With r2SCAN on HSE06 geometries, we obtain for a hafnium-site vacancy (VHf) in ferroelectric orthorhombic hafnium oxide (charge -3, spin 1/2, about C1 symmetry, nucleus: Hf with 7 O at 2.02 to 2.24 Å, 2.11 Å from the atom with the most spin) (remark: this charge is never the stable one; the electron may be partly the host's own; the isotropic part lacks core polarization) an isotropic ¹⁷⁷Hf hyperfine coupling a of -19.8 MHz and an axial ¹⁷⁷Hf hyperfine coupling b (A∥ = a + 2b) of 1.10 MHz.